Q: What does DFT-PBE give for a (100)-oriented monoclinic Ge1 Ni1 Ru1 Si1 surface (space group P2_1) (14.0 Å slab)?
A: The E_vac − E_F is 4.27 eV.

Q: What does DFT-PBEsol give for a 2D slab of Hf2 S3 Te3 (at an in-plane biaxial strain of +1%)?
A: The E_vac − E_F is 4.90 eV.

Task: estimate the DFT-PBEsol result for a (001)-oriented B20 MnSi surface (space group P2_13) (9.1 Å slab).
Answer: E_vac − E_F 4.32 eV

Q: What does DFT-PBE give for a (11-20)-oriented hexagonal Hf1 N2 Ti1 surface (space group P-6m2) (6.1 Å slab)?
A: The E_vac − E_F is 3.77 eV.

Task: estimate the DFT (LDA) result for a (010)-oriented monoclinic P1 Pd1 Te1 surface (space group Cm) (5.4 Å slab).
Answer: E_vac − E_F 4.94 eV

Q: What does DFT-PBEsol give for a (001)-oriented ε-FeSi-type NiSi surface (4.5 Å slab)?
A: The E_vac − E_F is 4.80 eV.
Experimentally, NiSi (Pnma) has a work function of 4.7 eV.

Task: estimate the AM05 result for the (100) surface of SnSb (space group I-4m2) (14.9 Å film).
Answer: E_vac − E_F 4.14 eV

Task: estimate the DFT-PBE result for a (001)-oriented Pt surface (4.0 Å slab).
Answer: E_vac − E_F 5.75 eV
Experimentally, Pt (fcc, Fm-3m) has a work function of 5.5 eV (polycrystal).

Task: estimate the DFT-r2SCAN result for a (10-11)-oriented hexagonal close-packed Y surface (5.4 Å slab).
Answer: E_vac − E_F 3.21 eV
As measured, Y (hcp, P63/mmc) has a work function of 3.1 eV (polycrystal).

Q: What does DFT-PBEsol give for a (111) thin film of Li1 Zn1 (t ≈ 14 Å, outermost Li atoms replaced with Cu)?
A: The E_vac − E_F is 4.39 eV.

Q: What does revPBE give for a (100)-oriented orthorhombic Hf1 N1 Ti1 surface (space group Cmmm) (13.9 Å slab)?
A: The E_vac − E_F is 2.85 eV.

Task: estimate the PBE+D3(BJ) result for a 2D slab of tetragonal Fe1 S1 (space group P4/nmm) (3L) (remark: doubtful).
Answer: E_vac − E_F 4.82 eV

Task: estimate the r2SCAN+rVV10 result for a (110)-oriented tetragonal Ni1 Pt1 Si2 surface (space group P4mm) (9.2 Å slab).
Answer: E_vac − E_F 4.94 eV

Q: What does DFT-PBEsol give for the point defect Ga_W in a sheet of Se2 W1 (1 out of 12)?
A: The E_vac − E_F is 4.86 eV.

Task: estimate the DFT-PBE result for a (010)-oriented orthorhombic Mn1 W1 surface (space group Cmm2) (4.2 Å slab).
Answer: E_vac − E_F 4.72 eV

Task: estimate the DFT-r2SCAN result for the (010) surface of ZrTiSi4 (space group Amm2) (9.0 Å film).
Answer: E_vac − E_F 4.44 eV

Task: estimate the DFT-PBEsol result for the (10-10) surface of MoP (space group P63/mmc) (11.1 Å film).
Answer: E_vac − E_F 4.82 eV

Q: What does DFT-PBEsol give for the point defect Cl_Se (site 2 of 6) in a sheet of Hf1 Se8 Zr3 (1 out of 24) (remark: doubtful)?
A: The E_vac − E_F is 5.05 eV.

Task: estimate the DFT-PBE result for a (010)-oriented orthorhombic Si1 Ti1 surface (space group Cmmm) (4.1 Å slab).
Answer: E_vac − E_F 3.67 eV

Task: estimate the DFT (LDA) result for a (010)-oriented orthorhombic Ge1 Si5 W3 surface (space group Fmm2) (13.7 Å slab).
Answer: E_vac − E_F 4.48 eV

Task: estimate the DFT-PBE result for a (001)-oriented orthorhombic C1 W1 surface (space group Cmcm) (7.4 Å slab).
Answer: E_vac − E_F 4.54 eV
Experimentally, C1 W1 (P-6m2) has a work function of 4.3 eV (approximate value).

Q: What does DFT-PBE give for the (100) surface of Pt3Au2Cu (space group C2/m) (17.3 Å film)?
A: The E_vac − E_F is 5.26 eV.

Q: What does DFT-PBE give for a (110) thin film of Co1 Si1 V1 (slab thickness of about 12 Å, indexed in the ordered cell, Si atoms nearest the surface replaced with Ga)?
A: The E_vac − E_F is 4.46 eV.

Task: estimate the r2SCAN+D3(BJ)-ATM result for a (110)-oriented tetragonal C2 Ti1 Zr1 surface (space group P4/mmm) (6.8 Å slab).
Answer: E_vac − E_F 3.92 eV

Q: What does DFT-PBE give for a (100)-oriented famatinite-type Cu3SbSe4 surface (14.3 Å slab)?
A: The E_vac − E_F is 5.00 eV.

Task: estimate the DFT-r2SCAN result for a (010)-oriented monoclinic C4 Ta2 Ti1 V1 surface (space group C2/m) (4.6 Å slab).
Answer: E_vac − E_F 4.02 eV

Task: estimate the rev-vdW-DF2 result for a sheet of NiSBr (space group Pmmn) (1 layer).
Answer: E_vac − E_F 5.62 eV

Task: estimate the DFT-PBE result for a (100)-oriented ThCr2Si2-type ScCo2Si2 surface (5.6 Å slab).
Answer: E_vac − E_F 4.49 eV

Q: What does r2SCAN+D3(BJ)-ATM give for a (110)-oriented monoclinic Al1 In6 surface (space group C2/m) (9.6 Å slab)?
A: The E_vac − E_F is 4.08 eV.

Q: What does WC give for a (010)-oriented orthorhombic Co1 Cu1 Si2 surface (space group Pmc2_1) (5.7 Å slab)?
A: The E_vac − E_F is 3.94 eV.

Q: What does DFT-PBE give for a (010)-oriented orthorhombic C1 Hf1 N2 Zr2 surface (space group Imm2) (4.6 Å slab)?
A: The E_vac − E_F is 2.48 eV.

Q: What does DFT-PBE give for the (100) surface of Ag3Sb (space group Pmmn) (9.6 Å film)?
A: The E_vac − E_F is 4.34 eV.